First-principles data

| Compound | Space group | Case | Functional | Remark | Result |
|---|---|---|---|---|---|
| CH3 adsorbed on Al-terminated γ-TiAl(110) precovered with 3.7 CH3CH(CH3)O per nm² | - | simulation cell of 1.37 nm² in the surface plane | optB88-vdW//rev-vdW-DF2 | the same calculation in rev-vdW-DF2 missed its lab check on clean surfaces; the search may have missed a lower arrangement of the layer | binding energy to the surface (negative if bound) -1.98 eV; E_ads − E_ads(clean surface), positive if weaker -0.09 eV |
| zinc-blende ZnS | F-43m | Ag_Zn-Al_Zn associate, in the q = 0 charge state | r²SCAN | - | 2-atom average of the Zn net atomic charge (Bader) at 5.0 Å from the defect center 0.94 e; 2-atom average of the Zn net atomic charge (Bader) at 5.1 Å from the defect center 0.94 e; q_Bader(Zn) for one atom 5.7 Å from the defect center 0.94 e |
| pristine GaN(10-10) | - | surface Ga atom (bonded to 4 N, and to Al of the adsorbate; 1.1 Å below the adsorbate-free surface's top heavy atom) beside reacted AlMe2(OiPr) (split into C4H10AlO (on Ga and N) and CH3 (on Ga)), 1.01 nm⁻² coverage | HSE06 ΔSCF on r²SCAN+rVV10 geometries | its lab check passed, but had no case like this; its calibration, in a metal, may not carry over; other products may be lower | Ga 2p3/2 BE (vs. E_vac of the adsorbate-free surface, one-point calibration to experiment) 1121.71 eV |
| Si atom occupying an Ta site in amorphous Ir45Ta55 | - | mean across local environments, one per site | RPBE on r²SCAN geometries | not checked against measurements; a learned potential made the glass; only 2 sites gave a value | E_f of the substitutional defect relative to bulk Si and bulk Ta -0.61 eV |
| VN | Fm-3m | under uniaxial tension along [100], all other stress components relaxed | r²SCAN | in r2SCAN the structure is unstable, or nearly so, even before it's strained; run without spin, though a magnetic state lies lower at the highest stress | d_min(V–N) at peak stress (neighbor pairs of the unstrained lattice) 2 Å; longest V-N distance at maximum stress among pairs that are neighbours in the undeformed lattice 2.36 Å |
| bare rutile GeO2(110) | - | ordered monolayer of the phosphonic acid C6H7O3P (R-PO(OH)2 → RPO3H* + H*, R = phenyl, H* on a surface anion) | r²SCAN+rVV10 on rev-vdW-DF2 geometries | this kind of calculation missed its lab check; sensitive to the slab's thickness; at one density or more, not every molecule is bonded to the surface; at one density or more, protons moved, so the layer isn't quite the equation's product; at one density or more, a proton has passed between the heads, so the equation gives their average form | molecular areal density of lowest energy per molecule (candidates 2.8, 3.74 and 4.2) 2.80 molecules/nm² |
| bare Cu2O(111) | - | C atom (in C2H6Ga; bonded to 3 H and Ga; one of 2 alike) of reacted GaMe3 (split into C2H6Ga (on O) and CH3O (with O from the slab, with no bond to the surface)), coverage 0.81 per nm² | r²SCAN ΔSCF on r²SCAN+rVV10 geometries | its lab check passed, but had no case like this; another termination may be more stable; the surface is metastable, as it has a lower form; includes a rearrangement of the slab; other products may be lower | C 1s BE (vs. E_vac of the adsorbate-free surface, one-point calibration to experiment) 288.70 eV |
| first TS of aqueous OH⁻/N(CH3)4⁺-mediated Si-N bond cleavage in the silicon nitride model cluster Si(NH2)2(OH)-NH2 | - | 3 further explicit waters, etchant at 1 mol/L, its parts already together, associative path; at this point: Si-O forms and H transfer | ωB97M-V/SMD//B3LYP-D4 | - | Wiberg bond order between the central Si and the leaving N 0.72; intrinsic atomic orbital (IAO) charge on the Si center 1.76 e; IAO partial charge of the leaving nitrogen atom -1.00 e; Wiberg index of the developing Si···O bond 0.18 |